Q: What does PBEsol give for the band of the bend of OH bonded to Si (mixed with the Si-O stretch of OH bonded to Si; motion of the slab's own bonds; the lower in wavenumber of 2 such; one mode per cell) at the reacting site before the step In-O-H* + HfCl4 → In-O-HfCl3* + HCl (earlier: InMe3 binds at O-H and loses Me as CH4, then H2O replaces the grafted group's Me with OH, releasing CH4 (twice)) on (101) surface of α-cristobalite SiO₂ with 4.9 Q³ silanols/nm² (computational cell 1.6 nm² in area) (remark: not checked against measurements; rough, from few k-points)?
A: The in-plane IR intensity per cell (x + y) is 18 km/mol.